CN adspecies on the Si termination of NbSi2(10-12) was studied in r²SCAN+rVV10//rev-vdW-DF2 (remark: the same calculation in rev-vdW-DF2 missed its lab check), where its formation energy referenced to gas-phase CH4, NH3 and H2 equals 2.22 eV. Within RPBE//rev-vdW-DF2, CH3O adspecies on the Si termination of TaSi2(10-12) (remark: the same calculation in rev-vdW-DF2 missed its lab check) is found to have a formation energy referenced to gas-phase CH4, H2O and H2 of 0.55 eV. amorphous indium zinc oxide (In:Zn = 1:1 in atomic ratio) with interstitial fluorine (fluoride site at q = -1, bond lengths F–Zn 2.07 and 2.50 Å, F–In 2.27 Å, EF at the CBM, referenced to ½F2) was studied in r²SCAN (remark: a learned potential made the glass; not checked against measurements; one site in one model), where its formation energy in charge state -1 equals -2.88 eV. MoCl on the (111) surface of molybdenum was studied in RPBE//rev-vdW-DF2 (remark: the same calculation in rev-vdW-DF2 missed its lab check), where its formation energy relative to Mo(s), HCl(g) and H2(g) equals -1.78 eV. nitrogen substituting for oxygen in amorphous indium gallium zinc oxide (In:Ga:Zn = 5:1:6) (O site, originally CN = 3 with r(O–Zn) = 1.90, 1.93 Å and r(O–In) = 2.09 Å, EC − EF = 0, w.r.t. ½N2 and ½O2) was studied in r²SCAN (remark: a learned potential made the glass; not checked against measurements, and a related check on crystals missed; a single hole may be bound too weakly; one site in one model), where its formation energy in charge state 0 equals 4.50 eV. Within HSE06 (relaxed in HSE06), amorphous indium zinc oxide (5:1 In:Zn) with one O replaced by N (relative to half a molecule each of N2 and O2, electron chemical potential at the CBM, O site originally bonded to In at 2.04, 2.07 and 2.11 Å) (remark: a learned potential made the glass; not checked against measurements, and a related check on crystals missed; one site in one model) is found to have a formation energy in charge state +1 of 4.64 eV, a formation energy in charge state 0 of 4.71 eV and a formation energy in charge state -1 of 4.80 eV. the Mo(NH2)I4 adsorbate on the mixed molybdenum/nitrogen termination of beta-Mo2N(001) was studied in r²SCAN+rVV10//rev-vdW-DF2 (remark: the same calculation in rev-vdW-DF2 missed its lab check; some starts fell apart, so it may be short-lived), where its formation energy w.r.t. Mo(s) + HI(g) + NH3(g) + H2(g) equals -8.84 eV. Within RPBE//rev-vdW-DF2, Al(N(CH3)2)(ads) on RhAl(110) terminated by a mixed Al/Rh layer (remark: the same calculation in rev-vdW-DF2 missed its lab check) is found to have a formation energy w.r.t. Al(s) + CH4(g) + NH3(g) + H2(g) of 0.76 eV.